DFT results

Rb2AgGdCl6 (space group Fm-3m, cubic); r2SCAN+rVV10; barycentre of the filled part of the Gd 4f band referenced to the valence band edge E_v -3.96 eV; per-atom electron population of the occupied Cl(3p) states 5.6; barycentre of the filled part of the Cl 3p band referenced to the valence band edge E_v -2.50 eV
CaAgSn2 (space group P4/mmm, tetragonal); r²SCAN; average Ca Bader charge 1.32 e; average Ag Bader charge -0.39 e; average Sn Bader charge -0.46 e